First-principles data

r²SCAN run on o-HfO₂ (Pca2₁, polar), single-domain (011) epitaxial film at -3% in-plane biaxial strain, 1 ∥ long axis, 3 ∥ polarization defined relative to the fluorite phase (remark: not checked against measurements) finished: elastic tensor component C11 = 483 GPa, elastic tensor component C22 = 466 GPa, elastic tensor component C33 = 436 GPa, elastic tensor component C23 = 158 GPa, elastic tensor component C13 = 155 GPa, elastic tensor component C12 = 199 GPa
r2SCAN+rVV10 run on La-doped polar orthorhombic ZrO₂ (Pca2₁) with La on 6.25% of cation sites and charge-compensating vacancies on 1.56% of O sites, coherently strained (111) film, -1% biaxial, disorder represented by one Zr₃₀La₂O₆₃ quasirandom cell, single ferroelectric domain, 1-axis long, 3-axis parallel to the fluorite-referenced polarization (remark: not checked against measurements) finished: elastic tensor component C11 = 363 GPa, elastic tensor component C22 = 355 GPa, elastic tensor component C33 = 355 GPa, elastic tensor component C23 = 123 GPa, elastic tensor component C13 = 118 GPa, elastic tensor component C12 = 147 GPa
PBEsol run on Ca/Zr co-substituted wurtzite AlN with cation-site fractions of 8.33% Ca and 8.33% Zr, film orientation (0001), -1% biaxial strain, single quasi-random Al₄₀Ca₄Zr₄N₄₈ supercell, mono-domain (remark: not checked against measurements) finished: elastic tensor component C11 = 317 GPa, elastic tensor component C12 = 144 GPa, elastic tensor component C13 = 118 GPa, elastic tensor component C33 = 287 GPa, elastic tensor component C44 = 86 GPa
LDA run on Ga/Gd co-substituted wurtzite AlN with cation-site fractions of 16.7% Ga and 16.7% Gd, zero pressure, one Al₃₂Ga₈Gd₈N₄₈ SQS, single-domain state (remark: not checked against measurements) finished: elastic tensor component C11 = 298 GPa, elastic tensor component C12 = 139 GPa, elastic tensor component C13 = 118 GPa, elastic tensor component C33 = 294 GPa, elastic tensor component C44 = 83 GPa
PBEsol run on Ca/Ti co-substituted wurtzite GaN with cation-site fractions of 8.33% Ca and 8.33% Ti, film orientation (0001), -2% biaxial strain, single quasi-random Ga₄₀Ca₄Ti₄N₄₈ supercell, mono-domain (remark: not checked against measurements) finished: elastic tensor component C11 = 311 GPa, elastic tensor component C12 = 148 GPa, elastic tensor component C13 = 110 GPa, elastic tensor component C33 = 322 GPa, elastic tensor component C44 = 69 GPa
r2SCAN+rVV10 run on wurtzite AlN co-doped with 12.5% Mg and 12.5% Zr on the cation sublattice, with the dopants forming complete columns along the c axis, fully relaxed Al₃₆Mg₆Zr₆N₄₈ supercell, single-domain (remark: not checked against measurements) finished: elastic tensor component C11 = 334 GPa, elastic tensor component C12 = 145 GPa, elastic tensor component C13 = 115 GPa, elastic tensor component C33 = 291 GPa, elastic tensor component C44 = 107 GPa
LDA run on wurtzite Al0.67Sc0.33N with Mg on 2.08% of the cation sites and O on 2.08% of the anion sites, stress-free, one quasi-random Al31Sc16MgN47O cell, single domain (remark: not checked against measurements) finished: elastic tensor component C11 = 306 GPa, elastic tensor component C12 = 159 GPa, elastic tensor component C13 = 142 GPa, elastic tensor component C33 = 175 GPa, elastic tensor component C44 = 102 GPa
r2SCAN+rVV10 run on wurtzite Al0.67Sc0.33N with Si on 4.17% of the cation sites and C on 4.17% of the anion sites, stress-free, one quasi-random Al30Sc16Si2C2N46 cell, single domain (remark: not checked against measurements) finished: elastic tensor component C11 = 315 GPa, elastic tensor component C12 = 154 GPa, elastic tensor component C13 = 131 GPa, elastic tensor component C33 = 219 GPa, elastic tensor component C44 = 105 GPa